Simulation summary

* O dangling bond backed by one Si near the amorphous SiO2/monolayer MoS2 interface, in the amorphous SiO2, 0.7 Å away from interface 2: HISS (remark: one site in one model; shallow levels aren't counted; includes a wider rearrangement of the stack; the defect moves or rebonds away from this site) charge state of lowest formation energy for EF at the MoS2 monolayer VBM 1 e, lowest-energy charge state when the Fermi level is at the conduction band edge of the MoS2 monolayer -1 e